Task: estimate the Boltzmann transport at a constant relaxation time (r²SCAN's bands fitted to HSE06's, with spin-orbit coupling) result for As2S3 [R-3m, rhombohedral] (temperature: 600, bands: hse06, doping: 21).
Answer: Seebeck coefficient with 10²¹ electrons per cm³ at 600 K from the bands alone -110 μV/K, conductivity mass with 10²¹ electrons per cm³ at 600 K 0.72 mₑ, complexity factor with 10²¹ electrons per cm³ at 600 K 4.7, peak power factor with electrons at 600 K for 10 fs 47.4 μW/(cm K²), peak power factor with electrons at 600 K for 10 fs along the best axis 61.6 μW/(cm K²) and ratio of the best axis's peak power factor with electrons at 600 K to the worst axis's at that doping 2.9